Relaxed structures from a DFT study of Ru(Me-amd)2(CO)2 adsorbed on Ru(10-15) precovered with 5.9 O per nm²

They can include metastable forms and reference structures, such as a clean host or a free molecule. Learned potentials proposed many of the starting structures, and made any amorphous part.

A slab (C10H18N4O12Ru101), relaxed in rev-vdW-DF2 with the first 50 atoms held:
145
Lattice="14.2115 0 0 -6.4626 11.9131 0 0 0 25" pbc="T T F"
Ru 7.378 0.919 6
Ru 6.086 3.301 6
Ru 4.793 5.684 6
Ru 3.501 8.067 6
Ru 2.208 10.449 6
Ru 0.273 0.148 6.134
Ru -1.02 2.53 6.134
Ru -2.312 4.913 6.134
Ru -3.605 7.296 6.134
Ru -4.897 9.678 6.134
Ru 4.793 1.058 6.803
Ru 3.501 3.441 6.803
Ru 2.208 5.824 6.803
Ru 0.916 8.206 6.803
Ru -0.377 10.589 6.803
Ru 11.899 0.287 6.937
Ru 10.607 2.67 6.937
Ru 9.314 5.053 6.937
Ru 8.022 7.435 6.937
Ru 6.729 9.818 6.937
Ru 2.208 1.198 7.607
Ru 0.916 3.581 7.607
Ru -0.377 5.963 7.607
Ru -1.669 8.346 7.607
Ru -2.962 10.729 7.607
Ru 9.314 0.427 7.741
Ru 8.022 2.81 7.741
Ru 6.729 5.192 7.741
Ru 5.437 7.575 7.741
Ru 4.144 9.957 7.741
Ru -0.377 1.338 8.411
Ru -1.669 3.72 8.411
Ru -2.962 6.103 8.411
Ru -4.254 8.485 8.411
Ru -5.547 10.868 8.411
Ru 6.729 0.567 8.544
Ru 5.437 2.949 8.544
Ru 4.144 5.332 8.544
Ru 2.852 7.714 8.544
Ru 1.559 10.097 8.544
Ru 11.25 1.477 9.214
Ru 9.957 3.86 9.214
Ru 8.665 6.242 9.214
Ru 7.372 8.625 9.214
Ru 6.08 11.008 9.214
Ru 4.144 0.706 9.348
Ru 2.852 3.089 9.348
Ru 1.559 5.471 9.348
Ru 0.267 7.854 9.348
Ru -1.026 10.237 9.348
Ru 8.684 1.622 10.034
Ru 7.374 4 10.003
Ru 6.077 6.387 10.009
Ru 4.778 8.764 9.99
Ru 3.495 11.143 9.994
Ru 1.589 0.854 10.139
Ru 0.285 3.247 10.135
Ru -1.009 5.612 10.125
Ru -2.322 7.983 10.108
Ru -3.577 10.371 10.155
Ru 6.098 1.772 10.782
Ru 4.785 4.135 10.816
Ru 3.489 6.537 10.793
Ru 2.198 8.892 10.828
Ru 0.898 11.288 10.812
Ru 13.191 0.976 10.929
Ru 11.862 3.36 10.936
Ru 9.274 8.107 10.925
Ru 8.005 10.535 10.908
Ru 10.59 5.743 10.979
Ru 3.481 1.881 11.635
Ru 2.163 4.261 11.61
Ru -0.381 9.051 11.634
Ru -1.696 11.437 11.636
Ru 9.289 3.515 11.733
Ru 7.965 5.886 11.704
Ru 0.915 6.628 11.651
Ru 10.617 1.184 11.762
Ru 6.777 8.263 11.752
Ru 5.493 10.669 11.802
Ru 0.976 2.078 12.359
Ru -0.361 4.475 12.357
Ru -1.677 6.744 12.355
Ru -2.982 9.139 12.424
Ru -4.181 11.578 12.374
Ru 5.468 5.992 12.501
Ru 2.797 10.77 12.496
Ru 7.976 1.265 12.566
Ru 6.711 3.655 12.572
Ru 4.095 8.37 12.578
Ru 8.709 9.367 13.126
Ru 5.437 1.372 13.226
Ru 12.642 2.214 13.158
Ru 11.267 4.59 13.231
O 5.786 9.239 13.21
O 4.391 11.67 13.175
Ru 7.482 11.765 13.155
Ru 4.087 3.72 13.327
Ru 2.788 6.182 13.316
Ru 9.878 6.819 13.278
O -1.321 8.435 13.308
Ru 1.644 8.53 13.313
Ru 0.3 10.996 13.295
O 4.566 6.96 13.975
O 0.075 1.587 14.087
O -1.221 3.992 14.06
O -3.965 8.603 14.108
O -5.092 11.084 14.092
H 10.465 1.673 14.52
C 6.491 4.039 14.534
O 2.93 4.701 14.473
O 0.898 9.725 14.587
N 8.38 1.645 14.726
Ru 8.473 3.973 14.709
N 8.802 6.051 14.882
H 6.902 6.933 15.015
N 6.121 1.15 15.131
C 9.719 1.283 15.226
O 5.505 4.136 15.234
N 10.53 4.598 15.166
H 9.852 0.192 15.297
C 10.149 5.981 15.271
H 4.079 0.761 15.409
C 7.364 1.179 15.565
C 7.849 6.928 15.57
H 8.23 7.96 15.63
C 5.004 0.771 16.007
H 11.639 3.032 16.029
H 9.914 1.735 16.209
C 11.375 4.071 16.245
H -2.361 6.871 16.227
H -3.81 7.882 16.237
H -1.897 4.635 16.325
C -3.455 6.851 16.33
H -1.322 11.676 16.429
C 8.107 3.871 16.513
H 7.665 6.552 16.591
H 4.876 1.511 16.812
H 1.449 11.467 16.824
C 7.676 0.629 16.928
H 10.836 4.118 17.205
H 10.506 6.472 17.336
H 8.532 1.117 17.402
H 6.817 0.725 17.599
O 7.828 3.801 17.64

A slab (C10H18N4O12Ru101), relaxed in rev-vdW-DF2 with the first 50 atoms held:
145
Lattice="14.2115 0 0 -6.4626 11.9131 0 0 0 25" pbc="T T F"
Ru 7.378 0.919 6
Ru 6.086 3.301 6
Ru 4.793 5.684 6
Ru 3.501 8.067 6
Ru 2.208 10.449 6
Ru 0.273 0.148 6.134
Ru -1.02 2.53 6.134
Ru -2.312 4.913 6.134
Ru -3.605 7.296 6.134
Ru -4.897 9.678 6.134
Ru 4.793 1.058 6.803
Ru 3.501 3.441 6.803
Ru 2.208 5.824 6.803
Ru 0.916 8.206 6.803
Ru -0.377 10.589 6.803
Ru 11.899 0.287 6.937
Ru 10.607 2.67 6.937
Ru 9.314 5.053 6.937
Ru 8.022 7.435 6.937
Ru 6.729 9.818 6.937
Ru 2.208 1.198 7.607
Ru 0.916 3.581 7.607
Ru -0.377 5.963 7.607
Ru -1.669 8.346 7.607
Ru -2.962 10.729 7.607
Ru 9.314 0.427 7.741
Ru 8.022 2.81 7.741
Ru 6.729 5.192 7.741
Ru 5.437 7.575 7.741
Ru 4.144 9.957 7.741
Ru -0.377 1.338 8.411
Ru -1.669 3.72 8.411
Ru -2.962 6.103 8.411
Ru -4.254 8.485 8.411
Ru -5.547 10.868 8.411
Ru 6.729 0.567 8.544
Ru 5.437 2.949 8.544
Ru 4.144 5.332 8.544
Ru 2.852 7.714 8.544
Ru 1.559 10.097 8.544
Ru 11.25 1.477 9.214
Ru 9.957 3.86 9.214
Ru 8.665 6.242 9.214
Ru 7.372 8.625 9.214
Ru 6.08 11.008 9.214
Ru 4.144 0.706 9.348
Ru 2.852 3.089 9.348
Ru 1.559 5.471 9.348
Ru 0.267 7.854 9.348
Ru -1.026 10.237 9.348
Ru 8.684 1.624 10.033
Ru 7.378 4.002 10.007
Ru 6.077 6.39 10.008
Ru 4.78 8.765 9.99
Ru 3.493 11.139 9.992
Ru 1.587 0.852 10.141
Ru 0.281 3.239 10.125
Ru -1.014 5.614 10.117
Ru -2.325 7.987 10.105
Ru -3.578 10.37 10.155
Ru 6.098 1.776 10.777
Ru 4.784 4.13 10.804
Ru 3.479 6.517 10.815
Ru 2.178 8.895 10.831
Ru 0.895 11.297 10.81
Ru 13.187 0.973 10.928
Ru 11.866 3.36 10.932
Ru 9.274 8.109 10.921
Ru 8.001 10.533 10.911
Ru 10.59 5.744 10.979
Ru 3.481 1.896 11.637
Ru 2.171 4.258 11.597
Ru 0.917 6.626 11.603
Ru -0.369 9.06 11.646
Ru -1.699 11.446 11.634
Ru 9.297 3.516 11.729
Ru 7.979 5.89 11.694
Ru 10.62 1.18 11.763
Ru 6.757 8.239 11.773
Ru 5.497 10.658 11.814
Ru -0.365 4.474 12.341
Ru -1.675 6.744 12.349
Ru 0.973 2.077 12.356
Ru 5.406 6.002 12.449
Ru -2.986 9.14 12.423
Ru -4.186 11.574 12.374
Ru 4.083 8.346 12.512
Ru 2.778 10.775 12.498
Ru 7.98 1.278 12.563
Ru 6.718 3.662 12.581
Ru 8.703 9.366 13.127
Ru 5.435 1.403 13.22
Ru 12.642 2.22 13.158
Ru 11.273 4.591 13.227
O 5.723 9.153 13.242
O 4.385 11.659 13.173
Ru 7.481 11.759 13.158
Ru 4.101 3.775 13.317
Ru 2.813 6.228 13.347
Ru 9.888 6.827 13.275
O -1.324 8.428 13.303
Ru 0.291 11.013 13.297
Ru 1.668 8.588 13.387
O 0.069 1.583 14.085
O -1.209 3.999 14.055
O -3.968 8.611 14.111
O -5.093 11.082 14.093
H 10.483 1.659 14.517
C 6.534 4.101 14.533
O 3.042 4.72 14.525
N 8.398 1.646 14.719
Ru 8.517 3.976 14.689
O 0.812 9.873 14.654
O 2.189 7.38 14.76
N 8.819 6.054 14.876
H 6.927 6.95 14.953
N 6.131 1.173 15.12
C 9.734 1.276 15.223
N 10.553 4.616 15.165
H 9.859 0.185 15.3
O 5.588 4.269 15.265
C 10.165 5.998 15.27
H 4.091 0.781 15.397
C 7.376 1.187 15.554
C 7.849 6.92 15.551
H 8.233 7.947 15.651
C 5.017 0.782 15.994
H 11.659 3.049 16.031
H 9.93 1.732 16.204
C 11.398 4.09 16.245
H -2.353 6.899 16.228
H -3.809 7.899 16.24
H -1.873 4.653 16.323
C -3.446 6.87 16.331
H -1.307 11.682 16.399
C 8.157 3.855 16.493
H 7.615 6.519 16.551
H 4.889 1.511 16.809
H 1.425 11.454 16.795
C 7.681 0.622 16.913
H 10.859 4.139 17.206
H 10.517 6.486 17.336
H 8.55 1.084 17.386
H 6.826 0.732 17.587
O 7.89 3.779 17.623

A slab (C10H18N4O12Ru101), relaxed in rev-vdW-DF2 with the first 50 atoms held:
145
Lattice="14.2115 0 0 -6.4626 11.9131 0 0 0 25" pbc="T T F"
Ru 7.378 0.919 6
Ru 6.086 3.301 6
Ru 4.793 5.684 6
Ru 3.501 8.067 6
Ru 2.208 10.449 6
Ru 0.273 0.148 6.134
Ru -1.02 2.53 6.134
Ru -2.312 4.913 6.134
Ru -3.605 7.296 6.134
Ru -4.897 9.678 6.134
Ru 4.793 1.058 6.803
Ru 3.501 3.441 6.803
Ru 2.208 5.824 6.803
Ru 0.916 8.206 6.803
Ru -0.377 10.589 6.803
Ru 11.899 0.287 6.937
Ru 10.607 2.67 6.937
Ru 9.314 5.053 6.937
Ru 8.022 7.435 6.937
Ru 6.729 9.818 6.937
Ru 2.208 1.198 7.607
Ru 0.916 3.581 7.607
Ru -0.377 5.963 7.607
Ru -1.669 8.346 7.607
Ru -2.962 10.729 7.607
Ru 9.314 0.427 7.741
Ru 8.022 2.81 7.741
Ru 6.729 5.192 7.741
Ru 5.437 7.575 7.741
Ru 4.144 9.957 7.741
Ru -0.377 1.338 8.411
Ru -1.669 3.72 8.411
Ru -2.962 6.103 8.411
Ru -4.254 8.485 8.411
Ru -5.547 10.868 8.411
Ru 6.729 0.567 8.544
Ru 5.437 2.949 8.544
Ru 4.144 5.332 8.544
Ru 2.852 7.714 8.544
Ru 1.559 10.097 8.544
Ru 11.25 1.477 9.214
Ru 9.957 3.86 9.214
Ru 8.665 6.242 9.214
Ru 7.372 8.625 9.214
Ru 6.08 11.008 9.214
Ru 4.144 0.706 9.348
Ru 2.852 3.089 9.348
Ru 1.559 5.471 9.348
Ru 0.267 7.854 9.348
Ru -1.026 10.237 9.348
Ru 8.668 1.626 10.03
Ru 7.364 3.992 10.023
Ru 6.082 6.383 10.015
Ru 4.788 8.774 10.013
Ru 3.495 11.142 10.02
Ru 1.563 0.828 10.111
Ru 0.278 3.227 10.118
Ru -1.026 5.614 10.122
Ru -2.307 7.989 10.138
Ru -3.588 10.368 10.138
Ru 0.905 11.279 10.749
Ru 6.055 1.75 10.767
Ru 4.782 4.127 10.775
Ru 3.472 6.515 10.802
Ru 2.188 8.897 10.777
Ru 10.565 5.731 10.907
Ru 9.291 8.132 10.936
Ru 7.99 10.533 10.922
Ru 13.138 0.959 10.973
Ru 11.862 3.352 10.958
Ru 3.457 1.889 11.629
Ru 2.199 4.294 11.589
Ru 0.905 6.649 11.604
Ru -0.379 9.049 11.622
Ru -1.665 11.44 11.626
Ru 10.601 1.127 11.834
Ru 9.323 3.529 11.811
Ru 8.002 5.879 11.8
Ru 6.721 8.289 11.795
Ru 5.452 10.667 11.803
Ru -1.702 6.711 12.325
Ru 0.846 2.067 12.364
Ru -0.367 4.345 12.358
Ru -2.946 9.07 12.434
Ru -4.273 11.549 12.383
Ru 8.054 1.284 12.575
Ru 6.72 3.637 12.629
Ru 5.474 6.096 12.562
Ru 4.215 8.416 12.556
Ru 2.821 10.826 12.629
Ru 9.974 6.914 13.13
Ru 8.72 9.336 13.114
Ru 11.332 4.561 13.184
Ru 5.452 1.457 13.326
Ru 12.612 2.27 13.287
Ru 4.179 3.749 13.275
Ru 1.558 8.644 13.278
Ru 0.266 10.929 13.281
Ru 7.444 11.683 13.262
Ru 2.839 6.184 13.355
O 4.492 10.162 13.52
O 9.675 0.637 13.58
O 8.385 3.007 13.553
O 7.075 5.379 13.561
O 5.814 7.79 13.577
O 0.193 3.157 13.927
O 12.803 0.706 14.421
C -4.374 11.288 14.422
O 3.235 4.695 14.534
N -2.636 8.697 14.549
O 11.592 3.487 14.615
H -1.163 7.123 14.591
O 1.826 7.358 14.559
H -0.542 8.794 14.554
Ru -2.501 10.887 14.744
N 9.225 8.216 14.751
C -3.688 7.844 15.038
C -1.334 8.163 14.969
N 4.563 0.941 15.126
O -5.402 11.524 15.072
N -0.143 11.32 15.197
C 5.95 0.798 15.305
H 7.204 8.315 15.296
H 2.771 1.967 15.501
H 7.973 6.787 15.744
C 8.132 7.874 15.678
H 7.824 1.64 15.921
C 3.757 1.834 15.964
H 6.462 2.763 16.01
H 4.23 2.819 16.079
H -2.553 6.337 16.124
H -1.238 8.138 16.067
C 6.758 1.718 16.174
C -3.44 6.968 16.245
H 0.757 9.677 16.158
C 0.622 10.753 16.316
H 9.923 6.295 16.402
H 1.621 11.213 16.38
C -2.842 10.599 16.54
H 8.355 8.289 16.674
H 3.622 1.381 16.962
H 6.628 1.483 17.245
H -3.313 7.582 17.155
H 0.092 10.911 17.272
O -3.134 10.367 17.641

A slab (O10Ru100), relaxed in rev-vdW-DF2 with the first 50 atoms held:
110
Lattice="14.2115 0 0 -6.4626 11.9131 0 0 0 25" pbc="T T F"
Ru 7.378 0.919 6
Ru 6.086 3.301 6
Ru 4.793 5.684 6
Ru 3.501 8.067 6
Ru 2.208 10.449 6
Ru 0.273 0.148 6.134
Ru -1.02 2.53 6.134
Ru -2.312 4.913 6.134
Ru -3.605 7.296 6.134
Ru -4.897 9.678 6.134
Ru 4.793 1.058 6.803
Ru 3.501 3.441 6.803
Ru 2.208 5.824 6.803
Ru 0.916 8.206 6.803
Ru -0.377 10.589 6.803
Ru 11.899 0.287 6.937
Ru 10.607 2.67 6.937
Ru 9.314 5.053 6.937
Ru 8.022 7.435 6.937
Ru 6.729 9.818 6.937
Ru 2.208 1.198 7.607
Ru 0.916 3.581 7.607
Ru -0.377 5.963 7.607
Ru -1.669 8.346 7.607
Ru -2.962 10.729 7.607
Ru 9.314 0.427 7.741
Ru 8.022 2.81 7.741
Ru 6.729 5.192 7.741
Ru 5.437 7.575 7.741
Ru 4.144 9.957 7.741
Ru -0.377 1.338 8.411
Ru -1.669 3.72 8.411
Ru -2.962 6.103 8.411
Ru -4.254 8.485 8.411
Ru -5.547 10.868 8.411
Ru 6.729 0.567 8.544
Ru 5.437 2.949 8.544
Ru 4.144 5.332 8.544
Ru 2.852 7.714 8.544
Ru 1.559 10.097 8.544
Ru 11.25 1.477 9.214
Ru 9.957 3.86 9.214
Ru 8.665 6.242 9.214
Ru 7.372 8.625 9.214
Ru 6.08 11.008 9.214
Ru 4.144 0.706 9.348
Ru 2.852 3.089 9.348
Ru 1.559 5.471 9.348
Ru 0.267 7.854 9.348
Ru -1.026 10.237 9.348
Ru 8.688 1.626 10.016
Ru 7.376 4.004 10.014
Ru 6.087 6.398 10.026
Ru 4.778 8.767 9.999
Ru 3.494 11.143 9.997
Ru 1.582 0.852 10.137
Ru 0.279 3.249 10.14
Ru -1.004 5.611 10.129
Ru -2.319 7.993 10.106
Ru -3.583 10.371 10.158
Ru 6.083 1.762 10.787
Ru 4.791 4.137 10.81
Ru 3.487 6.529 10.792
Ru 2.199 8.896 10.832
Ru 0.888 11.279 10.815
Ru 13.188 0.982 10.937
Ru 11.866 3.347 10.928
Ru 10.594 5.732 10.923
Ru 9.271 8.118 10.934
Ru 8.008 10.53 10.923
Ru 3.483 1.864 11.646
Ru 2.154 4.269 11.609
Ru -0.367 9.05 11.619
Ru 9.286 3.515 11.732
Ru 0.922 6.626 11.665
Ru -1.688 11.437 11.66
Ru 10.606 1.195 11.782
Ru 7.962 5.865 11.755
Ru 6.777 8.265 11.758
Ru 5.478 10.685 11.815
Ru -1.682 6.748 12.34
Ru 0.977 2.085 12.361
Ru -0.367 4.479 12.38
Ru -2.989 9.155 12.437
Ru -4.178 11.585 12.382
Ru 7.941 1.277 12.475
Ru 6.676 3.628 12.484
Ru 5.502 5.965 12.527
Ru 2.789 10.787 12.512
Ru 4.097 8.37 12.574
Ru 11.225 4.635 13.117
Ru 9.922 6.796 13.142
Ru 8.707 9.362 13.15
Ru 5.49 1.438 13.234
Ru 12.616 2.227 13.168
O 5.778 9.249 13.202
O 4.359 11.71 13.209
Ru 7.483 11.771 13.159
Ru 4.15 3.696 13.292
Ru 2.815 6.161 13.329
O -1.322 8.442 13.276
Ru 1.647 8.537 13.321
Ru 0.32 11.061 13.314
O 4.563 6.956 13.955
O 0.07 1.611 14.072
O -1.363 4.032 14.064
O -3.976 8.469 14.095
O -5.085 11.084 14.09
O 3.148 4.654 14.507
O 0.893 9.752 14.553
